Computed values

Calculations on Li7O2Cl3 (I4/mmm) with an optimally tuned hybrid (PBE-based) yield a theoretical excess of the least direct gap over the band gap, by the optimally tuned hybrid of 0.29 eV, a tuned share of exact exchange at short range of 33.8 % and a spread of the Wannier function that it's tuned on of 2.58 Å². Calculations on MgCdTeSe (R3m) with an optimally tuned hybrid (PBE-based, with a spin-orbit correction) yield a theoretical excess of the least direct gap over the band gap, by the optimally tuned hybrid of 0.00 eV. With an optimally tuned hybrid (PBE-based, with a spin-orbit correction), we obtain for MgCdZn2Se4 (I-42m) a theoretical excess of the least direct gap over the band gap, by the optimally tuned hybrid of 0.00 eV. With an optimally tuned hybrid (PBE-based, with a spin-orbit correction), we obtain for SrAg2SiSe4 (I222) a theoretical excess of the least direct gap over the band gap, by the optimally tuned hybrid of 0.51 eV. With an optimally tuned hybrid (PBE-based, with a spin-orbit correction), we obtain for chalcopyrite LiGaTe2 (I-42d) a theoretical excess of the least direct gap over the band gap, by the optimally tuned hybrid of 0.15 eV. With an optimally tuned hybrid (PBE-based), we obtain for antifluorite Li2O a theoretical excess of the least direct gap over the band gap, by the optimally tuned hybrid of 0.56 eV, a tuned share of exact exchange at short range of 34.9 % and a spread of the Wannier function that it's tuned on of 0.92 Å². With an optimally tuned hybrid (PBE-based, with a spin-orbit correction), we obtain for Ca2BiVO6 (Cmc2_1) a theoretical excess of the least direct gap over the band gap, by the optimally tuned hybrid of 0.03 eV. With an optimally tuned hybrid (PBE-based, with a spin-orbit correction), we obtain for RbZnAs (P-6m2) a theoretical excess of the least direct gap over the band gap, by the optimally tuned hybrid of 0.09 eV. With an optimally tuned hybrid (PBE-based, with a spin-orbit correction), we obtain for CuGeAsS (Pmn2_1) a theoretical excess of the least direct gap over the band gap, by the optimally tuned hybrid of 0.19 eV. With an optimally tuned hybrid (PBE-based, with a spin-orbit correction), we obtain for ZnSe2 (P-42_1m) a theoretical excess of the least direct gap over the band gap, by the optimally tuned hybrid of 0.44 eV. Calculations on Sr14Sn3As12 (R3) with an optimally tuned hybrid (PBE-based, with a spin-orbit correction) yield a theoretical excess of the least direct gap over the band gap, by the optimally tuned hybrid of 0.02 eV. Calculations on Mg(NO3)2 (Pa-3) with an optimally tuned hybrid (PBE-based) yield a theoretical excess of the least direct gap over the band gap, by the optimally tuned hybrid of 0.00 eV, a tuned share of exact exchange at short range of 35.9 % and a spread of the Wannier function that it's tuned on of 1.82 Å². With an optimally tuned hybrid (PBE-based, with a spin-orbit correction), we obtain for Ba2CdAs2 (Cmc21) a theoretical excess of the least direct gap over the band gap, by the optimally tuned hybrid of 0.00 eV. With an optimally tuned hybrid (PBE-based, with a spin-orbit correction), we obtain for AgH7C5O2 (P2_1/c) a theoretical excess of the least direct gap over the band gap, by the optimally tuned hybrid of 0.08 eV. With an optimally tuned hybrid (PBE-based, with a spin-orbit correction), we obtain for GeSeS (P21/c) a theoretical excess of the least direct gap over the band gap, by the optimally tuned hybrid of 0.36 eV. Calculations on Mg4ZnSe5 (P3m1) with an optimally tuned hybrid (PBE-based, with a spin-orbit correction) yield a theoretical excess of the least direct gap over the band gap, by the optimally tuned hybrid of 0.00 eV. With an optimally tuned hybrid (PBE-based, with a spin-orbit correction), we obtain for Cu3TaTe4 (P-43m) a theoretical excess of the least direct gap over the band gap, by the optimally tuned hybrid of 0.66 eV. Calculations on Cu2CdSiSe3S (Cm) with an optimally tuned hybrid (PBE-based, with a spin-orbit correction) yield a theoretical excess of the least direct gap over the band gap, by the optimally tuned hybrid of 0.00 eV. With an optimally tuned hybrid (PBE-based, with a spin-orbit correction), we obtain for Cu2MgSnS4 (I-4) a theoretical excess of the least direct gap over the band gap, by the optimally tuned hybrid of 0.00 eV. With an optimally tuned hybrid (PBE-based, with a spin-orbit correction), we obtain for calcium-ferrite-type CaGa2O4 a theoretical excess of the least direct gap over the band gap, by the optimally tuned hybrid of 0.09 eV. With an optimally tuned hybrid (PBE-based, with a spin-orbit correction), we obtain for YScO3 (Ibca) a theoretical excess of the least direct gap over the band gap, by the optimally tuned hybrid of 0.01 eV. With an optimally tuned hybrid (PBE-based, with a spin-orbit correction), we obtain for Cu2ZnIn2S5 (Cm) a theoretical excess of the least direct gap over the band gap, by the optimally tuned hybrid of 0.00 eV. With an optimally tuned hybrid (PBE-based, with a spin-orbit correction), we obtain for Sr2Zn2As3 (C2/m) a theoretical excess of the least direct gap over the band gap, by the optimally tuned hybrid of 0.05 eV. Calculations on NaSbSe2 (R-3m) with an optimally tuned hybrid (PBE-based, with a spin-orbit correction) yield a theoretical excess of the least direct gap over the band gap, by the optimally tuned hybrid of 0.21 eV. Calculations on ordered Mg0.25Zn0.75O (Cm) with an optimally tuned hybrid (PBE-based, with a spin-orbit correction) yield a theoretical excess of the least direct gap over the band gap, by the optimally tuned hybrid of 0.00 eV. With an optimally tuned hybrid (PBE-based, with a spin-orbit correction), we obtain for Al2SeO6 (P4_2/mnm) a theoretical excess of the least direct gap over the band gap, by the optimally tuned hybrid of 0.00 eV. Calculations on SrGa2B2O7 (Cmcm) with an optimally tuned hybrid (PBE-based, with a spin-orbit correction) yield a theoretical excess of the least direct gap over the band gap, by the optimally tuned hybrid of 0.08 eV. Calculations on ordered CuGa0.5Al0.5S2 (I-4) with an optimally tuned hybrid (PBE-based, with a spin-orbit correction) yield a theoretical excess of the least direct gap over the band gap, by the optimally tuned hybrid of 0.00 eV. With an optimally tuned hybrid (PBE-based, with a spin-orbit correction), we obtain for Cu3PSe3S (Cm) a theoretical excess of the least direct gap over the band gap, by the optimally tuned hybrid of 0.11 eV. Calculations on YP5 (P2_1/m) with an optimally tuned hybrid (PBE-based, with a spin-orbit correction) yield a theoretical excess of the least direct gap over the band gap, by the optimally tuned hybrid of 0.66 eV. Calculations on InS (P6_3/mmc) with an optimally tuned hybrid (PBE-based, with a spin-orbit correction) yield a theoretical excess of the least direct gap over the band gap, by the optimally tuned hybrid of 0.00 eV. With an optimally tuned hybrid (PBE-based, with a spin-orbit correction), we obtain for AlGeSe3 (P-31m) a theoretical excess of the least direct gap over the band gap, by the optimally tuned hybrid of 0.31 eV.